Task: estimate the TASK on r²SCAN geometries result for MgZnO2 (Pmc21) with Sn on 6.25% of the Zn sites (1.3×10²¹ cm⁻³) (ordered alloy, periodic array of neutral dopants, at the undoped r2SCAN lattice, no spin-orbit coupling) (remark: not checked against measurements).
Answer: calculated mean energy of the Sn s level in the gap above the valence band edge 1.77 eV, calculated Sn-s impurity band bottom relative to EV 1.65 eV, calculated top of the tin s level in the band gap relative to the valence band maximum 1.81 eV, fractional occupation of the Sn s level in the band gap 100 % and Sn character of the Sn s-like in-gap state 27 %

Task: estimate the LAK on r²SCAN geometries result for MgZnO2 (Pmc21) with Sn replacing 6.25% of the Mg atoms, i.e. 1.3×10²¹ Sn atoms per cm³ (ordered alloy, periodic dopants in charge state q = 0, undoped lattice parameters from r2SCAN, w/o SOC) (remark: not checked against measurements).
Answer: calculated mean energy of the Sn s level in the gap above the valence band edge 1.58 eV, calculated Sn-s impurity band bottom relative to EV 1.38 eV, calculated top of the tin s level in the band gap relative to the valence band maximum 1.62 eV, fractional occupation of the Sn s level in the band gap 100 % and Sn character of the Sn s-like in-gap state 31 %